Crystal & Space group & Case & Theory & Remark & Result \\
\hline
gas-phase ion-pair formation e⁻ + MoCpH(CO)3 → MoCp(CO)3⁺ + H⁻ + e⁻ & - & - & ωB97M-V//ωB97X-D3(BJ) & not checked against measurements; far from the other functionals & 0 K thermochemical limit for the reaction 9.22 eV \\
polycrystalline fcc Rh metallization line with a 2 nm insulating liner & - & aspect ratio of 2, T = 295 K, totally diffuse walls, grain length matching line width & PBEsol + a Boltzmann-Landauer line model & not checked against measurements; some of the line model's inputs missed their lab checks & R/L (w_trench = 10 nm) 1350 Ω/μm; R/L (w_trench = 15 nm) 321 Ω/μm; R/L (w_trench = 20 nm) 133 Ω/μm; R/L (w_trench = 50 nm) 12.1 Ω/μm \\
dissociative electron capture by gaseous CH2=CF to yield CH2C and F⁻ & - & parent molecule: 1-fluorovinyl radical & B2GP-PLYP-D3(BJ)//ωB97X-D3(BJ) & not checked against measurements & 0 K thermochemical limit for the reaction 0.55 eV \\
SiBrI2 on Si-terminated TiSi(210) (b < c < a setting) & - & - & r²SCAN+rVV10//rev-vdW-DF2 & the same calculation in rev-vdW-DF2 missed its lab check; some starts fell apart, so it may be short-lived & formation energy w.r.t. HBr(g) + SiH4(g) + HI(g) + H2(g) -4.32 eV \\
gas-phase MoSCl2 fragmenting into MoSCl and atomic chlorine & - & - & B2GP-PLYP-D3(BJ)//ωB97X-D3(BJ) & not checked against measurements; spin-contaminated & BDE at 0 K 4.22 eV \\
Si(100)-2×1 with the dangling bond of every dimer atom saturated by one H & - & etch step (*Si)2(*SiH)Si(NH2) + H2O(g) → (*Si)2Si(NH2)(OH) + *SiH2 (H2O breaking the Si-Si dimer bond), 1.18 nm² surface cell & HSE06-D3(BJ)//r²SCAN+rVV10 with a ωB97M-V cluster correction & r2SCAN+rVV10 missed its lab check on barriers & barrier height ΔE‡ above the adsorbed pre-reaction complex 1.35 eV; ETS (relative to separated reactants) 1.05 eV; Ea,rev 2.16 eV \\
amorphous mixed oxide of indium, gallium and zinc in the atomic proportions 1:3:6 & - & 84 O atoms, pristine, quenched model 3 & r2SCAN meta-GGA & not checked against measurements; a learned potential made the glass & standard deviation of per-atom O 1s binding-energy shifts in the initial-state approximation 0.32 eV; initial-state min(EB) − ⟨EB⟩ for O 1s -0.68 eV; highest initial-state O 1s binding energy minus the mean for the same atoms 1.12 eV \\
ScAl & #221 & F_{i} diffusion & PBEsol on rescaled r²SCAN geometries & not checked against measurements & migration barrier for 3D diffusion without ZPE correction 1.05 eV; activation energy for three-dimensional migration including r2SCAN zero-point energy 1.06 eV \\
P21/c Hf0.5Zr0.5O2 co-doped with 6.25% Gd on the cation sublattice and 3.12% F on the anion sublattice & - & stress-free, Hf15Zr15Gd2O62F2 SQS supercell, one configuration & HSE06 hybrid DFT & - & mean static dielectric constant at fixed strain 18.0; smallest principal component of the clamped static dielectric tensor 15.5; second-largest principal static permittivity at constant strain 18.5; highest principal static relative permittivity at constant strain 20.1 \\
the reaction CH3CO* → CH3C* + O* on Mo(321) & - & - & harmonic transition-state theory on RPBE//rev-vdW-DF2 & - & log10 of the forward rate constant in s⁻¹ at 200 °C 10.0; log10 of the forward rate constant in s⁻¹ at 300 °C 10.5; log10 of the forward rate constant in s⁻¹ at 400 °C 10.9; common logarithm of the rate constant of the back reaction in s⁻¹ per site, at 300 °C and unit coverages -0.3 \\
α-cristobalite SiO2(101) surface with 4.9 single silanol groups per nm² & - & N atom (in C4H14HfN3; bonded to 2 C and Hf; one of 2 alike) of the adsorbed product of the step O-Hf(C5H5)(NMe2)2* + NH3 → O-Hf(NH2)(NMe2)2* + CpH (earlier: HfCp(NMe2)3 binds at O-H and loses NMe2 as HNMe2), adsorbed at a surface density of 0.61 × 10¹⁴ per cm² & PBEsol ΔSCF on r²SCAN+rVV10 geometries & not checked against measurements; the product may have lower forms & ΔBE(N 1s) vs. N bonded to 2 C and 1 Hf in HfCp(NMe2)3(g) 0.03 eV \\
a free-standing (110) film of 6 cation layers cut from tetragonal (P42/nmc) ZrO2 & - & indexed on a 3.6 × 3.6 × 5.2 Å cell, bare & one-shot HSE06 on r²SCAN+rVV10 orbitals and geometries & not checked against measurements; it may have no barrier to the lower form; only metastable; the k-mesh can miss a band edge & IP (average of both sides) 8.18 eV; E_vac − E_CBM averaged over both faces 3.35 eV; calculated Eg (counting any surface states) 4.83 eV \\
the aqueous cleavage of the Ge-Sn bond of Ge(OH)3-SnH3 (a cluster model of GeSn) by OH⁻ & - & 3 further explicit waters, etchant at 1 mol/L, associative path & ωB97M-V/SMD//B3LYP-D4 & this method missed its lab check & E_elec(PC) rel. to isolated reactants -47.3 kJ mol⁻¹ \\
reaction RuCl4* + Si* → RuCl3* + SiCl* on Ru/Si-terminated CsCl-type RuSi(110) & - & - & harmonic transition-state theory on optB88-vdW//rev-vdW-DF2 & the same calculation in rev-vdW-DF2 missed its lab check on barriers; the barrier may be too low, as DFT didn't follow the whole path & log10 of the forward rate constant in s⁻¹ at 200 °C, per site at unit coverages 7.8; log10 of the forward rate constant in s⁻¹ at 300 °C, per site at unit coverages 8.7; log10 of the forward rate constant in s⁻¹ at 400 °C, per site at unit coverages 9.2; common logarithm of the rate constant of the back reaction in s⁻¹ per site, at 300 °C and unit coverages 2.4 \\
gas-phase dissociation HfCp2(OMe)2 → HfCp(OMe)2 + Cp & - & - & r²SCAN-D4//ωB97X-D3(BJ) & not checked against measurements & BDE at 0 K 3.45 eV \\
gaseous RhF5I & - & - & r²SCAN-D4//ωB97X-D3(BJ) & spin-contaminated; a ground state's spin is unsure & energy of the quartet relative to the doublet -15.2 kJ/mol \\